Computed values

HISS run on Ga dangling bond back-bonded to three N atoms near the interface of Si3N4 on the polar faces of Al0.25Ga0.75N, 0.6 Å into the Al0.25Ga0.75N from interface 1, the metal face, (0001), of Al0.25Ga0.75N against Si3N4 (remark: one site in one model; a metastable level in HSE06; the defect moves or rebonds away from this site; the same calculation in HSE06 failed its lab check on Si and SiC) finished: transition level above valence band of Al0.25Ga0.75N (0/-1) = 2.92 eV
HISS run on a Ga dangling bond (backed by three N) with added H near the interface of Al2O3 on Al0.25Ga0.75N(0001), 0.8 Å into the Al0.25Ga0.75N from interface 1, the Ga face, (0001), of Al0.25Ga0.75N against Al2O3 (remark: one site in one model; a lower structure may be missing; the passivant doesn't stay bonded at the defect; the defect moves or rebonds away from this site; the same calculation in HSE06 missed its lab check) finished: transition level above valence band of Al0.25Ga0.75N (+2/0) = 1.92 eV